When an O atom (of a hydroxyl; neighbours In at 2.15 Å (which has 6 O), In at 2.25 Å (6 O), In at 2.27 Å (6 O); H at 0.992 Å; 0.99 Å from the defect) at interstitial H (charge +1; as a hydroxyl; nearest metals In at 2.6 Å, In at 2.6 Å, In at 2.6 Å, In at 2.7 Å and In at 2.8 Å) in amorphous In2O3 is calculated with DFT (r2SCAN) (remark: such values missed their lab check; a learned potential made the glass), the oxygen-17 quadrupolar coupling C_Q is -4.80 MHz and the electric-field-gradient (EFG) asymmetry η is 0.83.
When an O atom (bonded to 1 In, 1 Ga and 2 Zn; 4.00 Å from the defect) at interstitial H (charge -1; as a hydroxyl; nearest metals In at 2.5 Å, In at 2.6 Å, In at 2.6 Å, Ga at 2.7 Å and Zn at 3.0 Å) in amorphous In-Ga-Zn oxide (In:Ga:Zn = 5:1:3) is calculated with LAK on r²SCAN geometries (remark: such values missed their lab check; a learned potential made the glass; it may ionize in a larger cell; metals trap two of the electrons, and in HSE06 such forms are almost never as stable as charge +1), the oxygen-17 quadrupolar coupling C_Q is -2.53 MHz.
We ran DFT (r2SCAN) on an O atom (bonded to 3 In and 1 Ga; 3.51 Å from the defect) at interstitial H (charge -1; as a hydroxyl; nearest metals Zn at 2.5 Å, Ga at 2.5 Å, Ga at 2.6 Å, Zn at 2.9 Å and Ga at 3.1 Å) in amorphous In-Ga-Zn oxide (In:Ga:Zn = 1:2:1) (remark: such values missed their lab check; a learned potential made the glass; it may ionize in a larger cell; metals trap two of the electrons, and in HSE06 such forms are almost never as stable as charge +1; includes a lasting rearrangement of the glass) and found that its oxygen-17 quadrupolar coupling C_Q is 3.34 MHz and its electric-field-gradient (EFG) asymmetry η is 0.20.
When an O atom (bonded to 3 In and 1 Zn at 2.07 to 2.16 Å) in In-Zn-O in the amorphous phase (In:Zn at. ratio 2:1) (pristine, quenched model 5) is calculated with LAK on r²SCAN geometries (remark: such values missed their lab check; a learned potential made the glass), the oxygen-17 quadrupolar coupling C_Q is -2.03 MHz.
We ran HSE06 on r²SCAN geometries on an O atom (bonded to 2 Ga and 1 Zn; 3.45 Å from the defect) at interstitial H (charge -1; as a hydroxyl; nearest metals Ga at 2.5 Å, Zn at 2.5 Å, Zn at 2.5 Å, Zn at 2.6 Å and Ga at 2.7 Å) in Ga-Zn-O in the amorphous phase (Ga:Zn at. ratio 2:1) (remark: such values missed their lab check; a learned potential made the glass; metals trap two of the electrons; includes a lasting rearrangement of the glass) and found that its oxygen-17 quadrupolar coupling C_Q is 5.50 MHz.
We ran LAK on r²SCAN geometries on an O atom (bonded to 4 In; to 3 In without the defect; 2.93 Å from the defect) at an O vacancy (charge +2; the missing O was bonded to 2 In and 2 Zn; nearest metals In at 2.0 Å, In at 2.2 Å, Zn at 2.6 Å, Zn at 2.9 Å and Zn at 3.1 Å) in amorphous In-Ga-Zn oxide (In:Ga:Zn = 3:1:1) (remark: such values missed their lab check; a learned potential made the glass; includes a lasting rearrangement of the glass) and found that its oxygen-17 quadrupolar coupling C_Q is 3.55 MHz.
When an O atom (bonded to 1 In and 3 Zn; 2.92 Å from the defect) at an O vacancy holding two H (charge +2; as one H on metal and a hydroxyl; the missing O was bonded to 2 In and 2 Zn; nearest metals Zn at 1.9 Å, In at 2.4 Å, Zn at 2.7 Å, In at 2.7 Å and Zn at 3.1 Å) in amorphous In-Zn oxide (In:Zn = 1:2) is calculated with DFT (r2SCAN) (remark: such values missed their lab check; a learned potential made the glass; the sign means little, as η is near 1), the oxygen-17 quadrupolar coupling C_Q is -2.22 MHz and the electric-field-gradient (EFG) asymmetry η is 0.97.
We ran LAK on r²SCAN geometries on an O atom (bonded to 2 Ga and 1 Zn; 3.61 Å from the defect) at an O vacancy (charge +2; the missing O was bonded to 2 Ga and 1 Zn; nearest metals Ga at 1.6 Å, Ga at 2.0 Å, Zn at 2.0 Å, Zn at 3.0 Å and Zn at 3.4 Å) in amorphous Ga-Zn oxide (Ga:Zn = 1:1) (remark: such values missed their lab check; a learned potential made the glass; includes a lasting rearrangement of the glass) and found that its oxygen-17 quadrupolar coupling C_Q is 5.19 MHz.
We ran DFT (r2SCAN) on an O atom (bonded to 3 Ga; 3.93 Å from the defect) at interstitial H (charge +1; as a hydroxyl; nearest metals Ga at 2.4 Å, Ga at 2.4 Å, Ga at 2.6 Å, Ga at 2.7 Å and Ga at 3.4 Å) in a-Ga₂O₃ (remark: such values missed their lab check; a learned potential made the glass) and found that its oxygen-17 quadrupolar coupling C_Q is 5.88 MHz and its electric-field-gradient (EFG) asymmetry η is 0.31.
We ran DFT (r2SCAN) on an O atom (bonded to 4 In; 2.99 Å from the defect) at interstitial H (charge +1; as a hydroxyl; nearest metals In at 2.4 Å, In at 2.6 Å, Ga at 2.8 Å, In at 2.8 Å and In at 3.0 Å) in amorphous In-Ga oxide (In:Ga = 3:1) (remark: such values missed their lab check; a learned potential made the glass; includes a lasting rearrangement of the glass) and found that its oxygen-17 quadrupolar coupling C_Q is 1.89 MHz and its electric-field-gradient (EFG) asymmetry η is 0.34.
We ran DFT (r2SCAN) on an O atom (bonded to 2 Ga and 1 Zn; 3.92 Å from the defect) at interstitial H (charge -1; as H on metal; nearest metals Ga at 1.7 Å, Ga at 1.9 Å, Ga at 2.7 Å, Ga at 3.3 Å and Ga at 3.4 Å) in Ga-Zn-O in the amorphous phase (Ga:Zn at. ratio 5:1) (remark: such values missed their lab check; a learned potential made the glass; usually not the lowest form at this charge) and found that its oxygen-17 quadrupolar coupling C_Q is 5.74 MHz and its electric-field-gradient (EFG) asymmetry η is 0.23.
We ran LAK on r²SCAN geometries on an O atom (bonded to 2 Ga and 1 Zn; 3.36 Å from the defect) at interstitial H (charge +1; as a hydroxyl; nearest metals Zn at 2.4 Å, Ga at 2.5 Å, Zn at 2.5 Å, In at 2.9 Å and In at 3.1 Å) in amorphous mixed oxide of indium, gallium and zinc in the atomic proportions 3:2:1 (remark: such values missed their lab check; a learned potential made the glass) and found that its oxygen-17 quadrupolar coupling C_Q is 4.92 MHz.
When an O atom (bonded to 3 In; 3.44 Å from the defect) at interstitial H (charge -1; as H on metal; nearest metals In at 1.8 Å, In at 2.3 Å, Ga at 2.5 Å, In at 3.2 Å and Ga at 3.5 Å) in In-Ga-O in the amorphous phase (In:Ga at. ratio 2:1) is calculated with HSE06 on r²SCAN geometries (remark: such values missed their lab check; a learned potential made the glass; usually not the lowest form at this charge), the oxygen-17 quadrupolar coupling C_Q is 2.45 MHz.
We ran LAK on r²SCAN geometries on an O atom (bonded to 4 In; 3.34 Å from the defect) at an O vacancy with one H 2.3 Å away (charge -1; as H on metal; the missing O was bonded to 1 In and 3 Zn; the metals nearest to the vacant site are In at 1.5 Å, Zn at 1.7 Å, Zn at 1.9 Å, Zn at 2.4 Å and Zn at 3.4 Å) in amorphous In-Zn oxide (In:Zn = 1:1) (remark: such values missed their lab check; a learned potential made the glass; it may ionize in a larger cell; metals trap two of the electrons, and in HSE06 such forms are almost never as stable as charge +1) and found that its oxygen-17 quadrupolar coupling C_Q is -1.99 MHz.
When an O atom (bonded to 2 In and 2 Ga; to 2 In and 1 Ga without the defect; 2.64 Å from the defect) at an O vacancy holding two H (charge +2; as one H on metal and a hydroxyl; the missing O was bonded to 3 Ga; nearest metals Ga at 2.0 Å, Ga at 2.1 Å, Ga at 2.3 Å, Ga at 2.8 Å and Ga at 3.1 Å) in In-Ga-O in the amorphous phase (In:Ga at. ratio 1:2) is calculated with LAK on r²SCAN geometries (remark: such values missed their lab check; a learned potential made the glass), the oxygen-17 quadrupolar coupling C_Q is 3.54 MHz.
When an O atom (bonded to 3 In; 3.05 Å from the defect) at interstitial H (charge -1; as H on metal; nearest metals In at 1.8 Å, In at 2.3 Å, In at 2.4 Å, In at 3.6 Å and In at 3.7 Å) in In-Zn-O in the amorphous phase (In:Zn at. ratio 5:1) is calculated with DFT (r2SCAN) (remark: such values missed their lab check; a learned potential made the glass; usually not the lowest form at this charge; includes a lasting rearrangement of the glass), the oxygen-17 quadrupolar coupling C_Q is 4.92 MHz and the electric-field-gradient (EFG) asymmetry η is 0.72.
We ran LAK on r²SCAN geometries on an O atom (bonded to 4 In; 3.95 Å from the defect) at interstitial H (charge +1; as a hydroxyl; nearest metals Ga at 2.3 Å, In at 2.6 Å, In at 2.8 Å, Ga at 3.1 Å and In at 3.2 Å) in amorphous mixed oxide of indium, gallium and zinc in the atomic proportions 2:1:1 (remark: such values missed their lab check; a learned potential made the glass; includes a lasting rearrangement of the glass) and found that its oxygen-17 quadrupolar coupling C_Q is -1.30 MHz.
We ran LAK on r²SCAN geometries on an O atom (bonded to 2 Ga and 1 Zn at 1.81 to 1.94 Å) (the lower in coupling of 2 such) in amorphous mixed oxide of indium, gallium and zinc in the atomic proportions 1:4:1 (pristine, quenched model 4) (remark: such values missed their lab check; a learned potential made the glass) and found that its oxygen-17 quadrupolar coupling C_Q is 4.42 MHz.
We ran DFT (r2SCAN) on an O atom (bonded to 4 Zn; 3.14 Å from the defect) at interstitial H (charge +1; as a hydroxyl; nearest metals Zn at 2.3 Å, Zn at 2.3 Å, Zn at 2.6 Å, Zn at 2.6 Å and Zn at 2.7 Å) in In-Zn-O in the amorphous phase (In:Zn at. ratio 1:5) (remark: such values missed their lab check; a learned potential made the glass) and found that its oxygen-17 quadrupolar coupling C_Q is 3.16 MHz and its electric-field-gradient (EFG) asymmetry η is 0.61.
When an O atom (bonded to 1 In, 1 Ga and 3 Zn at 1.88 to 2.38 Å) in amorphous mixed oxide of indium, gallium and zinc in the atomic proportions 2:1:3 (pristine, quenched model 7) is calculated with r²SCAN with semicore states (remark: such values missed their lab check; a learned potential made the glass), the oxygen-17 quadrupolar coupling C_Q is -1.08 MHz.
We ran DFT (r2SCAN) on an O atom (of a hydroxyl; neighbours Zn at 1.94 Å (which has 4 O), Zn at 2.03 Å (4 O), In at 2.49 Å (4 O); H at 0.979 Å; 0.98 Å from the defect) at interstitial H (charge -1; as a hydroxyl; nearest metals Zn at 2.3 Å, Zn at 2.4 Å, In at 3.0 Å, Ga at 3.0 Å and In at 3.0 Å) in melt-quenched amorphous InGaZnO₄ (quench rate 270 K/ps) (remark: such values missed their lab check; a learned potential made the glass; metals trap two of the electrons, and in HSE06 such forms are almost never as stable as charge +1) and found that its oxygen-17 quadrupolar coupling C_Q is -5.45 MHz and its electric-field-gradient (EFG) asymmetry η is 0.35.
We ran LAK on r²SCAN geometries on an O atom (bonded to 2 Ga and 1 Zn; 3.85 Å from the defect) at an O vacancy holding one H (charge +1; as H on metal; the missing O was bonded to 3 Ga; nearest metals Ga at 1.8 Å, Ga at 1.8 Å, Ga at 3.3 Å, Ga at 3.4 Å and Ga at 3.4 Å) in amorphous mixed oxide of indium, gallium and zinc in the atomic proportions 1:3:2 (remark: such values missed their lab check; a learned potential made the glass) and found that its oxygen-17 quadrupolar coupling C_Q is 5.14 MHz.
We ran LAK on r²SCAN geometries on an O atom (bonded to 1 Ga and 2 Zn; 2.57 Å from the defect) at interstitial H (charge -1; as H on metal; nearest metals Zn at 1.6 Å, Zn at 1.6 Å, Zn at 2.8 Å, Zn at 2.9 Å and Zn at 3.2 Å) in Ga-Zn-O in the amorphous phase (Ga:Zn at. ratio 1:5) (remark: such values missed their lab check; a learned potential made the glass; usually not the lowest form at this charge; includes a lasting rearrangement of the glass) and found that its oxygen-17 quadrupolar coupling C_Q is 4.36 MHz.
We ran HSE06 on r²SCAN geometries on an O atom (bonded to 1 Ga and 2 Zn; to 1 Ga and 3 Zn without the defect; 3.66 Å from the defect) at interstitial H (charge -1; as H on metal; nearest metals Zn at 1.7 Å, Zn at 1.7 Å, Zn at 2.6 Å, Ga at 2.7 Å and Zn at 2.7 Å) in Ga-Zn-O in the amorphous phase (Ga:Zn at. ratio 1:2) (remark: such values missed their lab check; a learned potential made the glass; usually not the lowest form at this charge) and found that its oxygen-17 quadrupolar coupling C_Q is 2.88 MHz.